Computed values

Q: What does HSE06-D3(BJ)//r²SCAN+rVV10 give for bis(cyclopentadienyl)dimethylhafnium adsorbed on a full inhibitor layer of acetic acid (bound by AcOH + NH2* → C2H3O2* + NH3; 4.3 per nm²), less one molecule per cell, on amorphous Si3N4 with surface densities of 4.3 NH2 and 4.3 NH per nm² (1.16 nm² cell) (remark: not checked against measurements; one patch of a glass that a learned potential made; the slab has a lower form)?
A: The molecular adsorption energy (negative if bound) is -0.94 eV.